Calculated properties

With ωB97M-V//r²SCAN+rVV10, we obtain for the reaction Mo(cht)(CO)3 → Mo(cht)(CO)2* + CO (Mo(cht)(CO)3 = tricarbonyl(cycloheptatriene)molybdenum) on OH-terminated amorphous HfO<sub>2</sub> (6.7 OH nm⁻²) (1.19 nm² cell) (remark: r2SCAN+rVV10 missed its lab check on barriers; one patch of a glass that a learned potential made; the saddle may be that of another motion) an activation barrier relative to the adsorbed state of 1.46 eV and a transition-state energy relative to the separated reactants of 0.20 eV.